Calculated properties

## Tl3AcSc2Te6 (space group C2/m)
r2SCAN+rVV10 results
EFG tensor eigenvalue Vzz for Sc: 0.49 ×10²¹ V/m²
scandium electric field gradient (EFG) asymmetry parameter: 0.74
Sc NQCC (absolute value): 2.58 MHz
highest zero-field quadrupole resonance frequency of the Sc nuclei: 0.521 MHz
EFG tensor eigenvalue Vzz for Ac: 7.09 ×10²¹ V/m²
actinium electric field gradient (EFG) asymmetry parameter: 0.62

## AuCl2H3Rb6 (space group C2/m)
r2SCAN+rVV10 results
EFG tensor eigenvalue Vzz for Cl: 0.84 ×10²¹ V/m²
chlorine electric field gradient (EFG) asymmetry parameter: 0.01
Cl NQCC (absolute value): 1.66 MHz
highest zero-field quadrupole resonance frequency of the Cl nuclei: 0.830 MHz

## CsGdS2 (space group P63/mmc)
r2SCAN+rVV10 results
EFG tensor eigenvalue Vzz for Cs: -17.5 ×10²¹ V/m²
cesium electric field gradient (EFG) asymmetry parameter: 0.00
Cs NQCC (absolute value): 1.45 MHz
highest zero-field quadrupole resonance frequency of the Cs nuclei: 0.311 MHz
EFG tensor eigenvalue Vzz for Gd: 5.45 ×10²¹ V/m²
gadolinium electric field gradient (EFG) asymmetry parameter: 0.01

## La6Mg23S (space group Fm-3m)
r²SCAN results
EFG tensor eigenvalue Vzz for La: 3.10 ×10²¹ V/m²
lanthanum electric field gradient (EFG) asymmetry parameter: 0.00
La NQCC (absolute value): 15.4 MHz
highest zero-field quadrupole resonance frequency of the La nuclei: 3.30 MHz
EFG tensor eigenvalue Vzz for S: 0.00 ×10²¹ V/m²

## As2SnSr2 (space group P4/mbm)
r2SCAN+rVV10 results
EFG tensor eigenvalue Vzz for Sr: 2.39 ×10²¹ V/m²
strontium electric field gradient (EFG) asymmetry parameter: 0.15
Sr NQCC (absolute value): 17.6 MHz
highest zero-field quadrupole resonance frequency of the Sr nuclei: 2.93 MHz
EFG tensor eigenvalue Vzz for Sn: -26.4 ×10²¹ V/m²
tin electric field gradient (EFG) asymmetry parameter: 0.00

## Mn2Bi3 (space group R-3c)
r²SCAN results
EFG tensor eigenvalue Vzz for Mn: -1.73 ×10²¹ V/m²
manganese electric field gradient (EFG) asymmetry parameter: 0.00
Mn NQCC (absolute value): 13.8 MHz
highest zero-field quadrupole resonance frequency of the Mn nuclei: 4.15 MHz
EFG tensor eigenvalue Vzz for Bi: 50.7 ×10²¹ V/m²
bismuth electric field gradient (EFG) asymmetry parameter: 0.52

## La3AgN3 (space group P4/mmm)
r²SCAN results
EFG tensor eigenvalue Vzz for Ag: -18.4 ×10²¹ V/m²
silver electric field gradient (EFG) asymmetry parameter: 0.00

## C2Ca2F2O6Ra (space group Cmcm)
r²SCAN results
EFG tensor eigenvalue Vzz for Ra: 11.6 ×10²¹ V/m²
radium electric field gradient (EFG) asymmetry parameter: 0.62
EFG tensor eigenvalue Vzz for Ca: -1.61 ×10²¹ V/m²
calcium electric field gradient (EFG) asymmetry parameter: 0.39
Ca NQCC (absolute value): 1.59 MHz
highest zero-field quadrupole resonance frequency of the Ca nuclei: 0.336 MHz